HfGeTe4 in #36
functional: r2SCAN
r2SCAN starting-point direct band gap: 0.48 eV

beta-KTe in P63/mmc
functional: r2SCAN
r2SCAN starting-point direct band gap: 0.97 eV

silver indium rhodium fluoride Ag2InRhF8 in #2
functional: r2SCAN
r2SCAN starting-point direct band gap: 1.75 eV

Cd2OF2 in #9
functional: r2SCAN
r2SCAN starting-point direct band gap: 1.64 eV

Sr2FeH6 in Fm-3m
functional: r2SCAN
r2SCAN starting-point direct band gap: 1.93 eV

NaSbSe2 in Fdd2
functional: r2SCAN
r2SCAN starting-point direct band gap: 1.30 eV
measured: NaSbSe2 (Fm-3m): band gap = 1.3 eV (298 K, approximate)

CaGaCH in #129
functional: r2SCAN
r2SCAN starting-point direct band gap: 1.12 eV

lithium silver oxide LiAg3O2 in #72
functional: r2SCAN
r2SCAN starting-point direct band gap: 1.04 eV

SrGaSiH in #156
functional: r2SCAN
r2SCAN starting-point direct band gap: 1.45 eV

Na2TlAgF6 in R3
functional: r2SCAN
r2SCAN starting-point direct band gap: 1.87 eV

CsSiI3 in R3m
functional: r2SCAN
r2SCAN starting-point direct band gap: 0.40 eV

CuHg3Te2I3 in #1
functional: r2SCAN
r2SCAN starting-point direct band gap: 0.99 eV

rubidium auride in #221
functional: r2SCAN
r2SCAN starting-point direct band gap: 1.91 eV

ZnGa3Sb3Te in Pmm2
functional: r2SCAN
r2SCAN starting-point direct band gap: 0.57 eV

strontium magnesium cadmium arsenide Sr2Mg3CdAs4 in #8
functional: r2SCAN
r2SCAN starting-point direct band gap: 1.64 eV

lithium magnesium zinc nitride Li3MgZn2N3 in #44
functional: r2SCAN
r2SCAN starting-point direct band gap: 1.68 eV